Q: What does r²SCAN give for TiSi2O6 (space group C2)?
A: The ε∞ (r2SCAN) is 2.77.